DFT results

## C (Fd-3m), W on C's site, charge +1, 1 unpaired electron, no free-carrier scattering, 1e20 defects/cm³, 300 K, relaxation-time approximation
HSE06 (partly with r2SCAN force constants) + T-matrix and Boltzmann transport results
remark: the same calculation in r2SCAN missed its lab check on dopants that give free carriers; leaves out scattering by the defect's spin or reorientation; rough, as its electronic state depends on the k-points; the force constants are rough
phonon frequency (below which 50% of the heat is carried): 13 THz
phonon mean free path (below which 50% of the heat is carried): 89 nm

## In-Ga-Zn oxide (amorphous, 2:1:1 metal atomic ratio), O atom (bonded to 2 In and 2 Zn; 2.56 Å from the defect) at interstitial H (charge -1; as H on metal; nearest metals In at 1.8 Å, Zn at 2.0 Å, In at 2.8 Å, In at 2.9 Å and Ga at 2.9 Å)
HSE06 on r2SCAN geometries results
remark: such values missed their lab check; a learned potential made the glass; usually not the lowest form at this charge
quadrupole coupling C_Q of ¹⁷O: 3.61 MHz

## fragmentation of surface-bound Mo(NH₃)F₄ into surface-bound MoF₄ and NH₃ on the (001) face of beta-Mo₂N terminated by molybdenum and nitrogen
RPBE//rev-vdW-DF2 results
remark: the barrier may be too low, as DFT didn't follow the whole path
activation barrier from the adsorbed reactant: 1.00 eV

## hydrogen-terminated germanium (111) with one Ge-H bond per top-layer atom, etch step (*Ge)3GeH + HF(g) + H2O(g) → (*Ge)3GeF + H2(g) + H2O(g) (HF replacing H, with H2O as the proton's relay), 1.25 nm² cell
HSE06-D3(BJ)//r2SCAN+rVV10 with a ωB97M-V cluster correction results
remark: r2SCAN+rVV10 missed its lab check on barriers
activation barrier (from the adsorbed state): 1.73 eV
transition-state energy (relative to the separated reactants): 1.12 eV
reverse barrier (from the adsorbed products): 1.78 eV

## gaseous Cr(CO)2⁺, sextet, cation of: dicarbonylchromium
ωB97X-D3(BJ) results
Cr-C distance (center to ligand): 2.186 Å
C-Cr-C angle: 180 degrees

## Al vacancy on Al-terminated L12 Al3Sc(210), ideal cut, lowest-energy termination
DFT-r2SCAN results
remark: not checked against measurements; its lowest form is 2 × Al vacancy plus Al adatom; a lower path may exist; a lower form of the defect may exist; uses lower magnetic states in which it wasn't relaxed; this ideal face wouldn't be stable in equilibrium
Vineyard attempt frequency (across [001]): 61 THz
magnitude of the saddle's imaginary frequency (across [001]): 3.7 THz

## gaseous PhNO2⁺, doublet, cation of: nitrobenzene
ωB97X-D3(BJ) results
Hirshfeld spin population on the N atom: 0.00
Hirshfeld spin population on the C atom that bears no H: -0.03
lowest Hirshfeld spin population on one CH group: -0.04
highest Hirshfeld spin population on one CH group: 0.28

## NHN(a) → NH(a) + N(a) on the Mo(321) facet
rev-vdW-DF2 results
remark: not checked against measurements
reaction energy (each species adsorbed separately): -2.18 eV